Crystal & Space group & Method & Calculated band gap [eV] \\
\hline
Li₂MgCdAs₂ & P4̄m2 & HSEsol & 1.57 \\